Formula  Symmetry  Case  Theory  Remark  Result
SnGeO₄  Cmmm  +3% (001) biaxial strain  PBEsol  -  atomic volume 11.2 Å3/atom
Pb2ZnSSe2  Imm2  -  PBEsol  -  theoretical Eg 0.00 eV
Ca₃PCl₃  Cmmm  -  r2SCAN  without LO-TO splitting  highest optical phonon frequency at Γ 277 cm⁻¹
RbLiTeI6  P312  -  HISS  -  effective mass of electrons 1.85 m0